| compound | case | functional | remark | initial-state Ga 1s binding-energy shift (relative to its element's mean in the defect-free film) [eV] | initial-state Ga 1s binding-energy shift (relative to the same atom without the defect) [eV] |
|---|---|---|---|---|---|
| amorphous InGaZnO4 | Ga atom (bonded to 4 O; 2.50 Å from the defect) at an O vacancy (charge +2; the missing O was bonded to 1 Ga and 2 Zn; nearest metals Zn at 2.2 Å, Ga at 2.5 Å, Zn at 2.8 Å, Ga at 3.1 Å and Ga at 3.5 Å) | r2SCAN meta-GGA | not checked against measurements; a learned potential made the glass; without the cell's charged background, about 0.2 eV higher per unit of positive charge; with the core hole its sign may differ | 0.24 | 0.56 |